{"compound": "monoclinic YAu9Zn3", "space_group": "#12", "method": "r2SCAN", "ħω_p (intraband, unscreened) [eV]": 5.34, "minimum unscreened ħω_p over polarizations [eV]": 5.05, "−Re(ε)/Im(ε) at a wavelength of 633 nm": 1.2, "solar absorptance αs (opaque) [%]": 27, "light transmittance τv of a 10 nm layer [%]": 32, "hyperbolic window width [eV]": 0.00}